P63/mmc MoS2(0001) on P213 ZrOS(110)
functional: r2SCAN+rVV10
work of separation: 0.285 J/m²
shortest distance across: 3.06 Å
interface dipole: -0.155 eV